Simulation summary

At the r2SCAN+rVV10 level, La3AgGeTe7 (P63) shows a mean Bader charge (Ag) of 0.00 e, a mean Bader charge (La) of 1.74 e, a mean Bader charge (Ge) of 0.44 e and a mean Bader charge (Te) of -0.81 e.
According to r²SCAN, Y3Cu4Ge4 (Immm) has a mean Bader charge (Y) of 1.67 e, a mean Bader charge (Cu) of -0.25 e and a mean Bader charge (Ge) of -1.00 e.
According to r²SCAN, HfPd<sub>4</sub>Zn<sub>2</sub>Ga (P4/mmm) has a mean Bader charge (Hf) of 1.80 e, a mean Bader charge (Pd) of -0.75 e, a mean Bader charge (Zn) of 0.33 e and a mean Bader charge (Ga) of 0.56 e.
According to r²SCAN, La<sub>2</sub>Au<sub>3</sub>ZnSn<sub>4</sub> (P-4m2) has a mean Bader charge (La) of 1.59 e, a mean Bader charge (Au) of -1.16 e, a mean Bader charge (Zn) of -0.01 e and a mean Bader charge (Sn) of 0.07 e.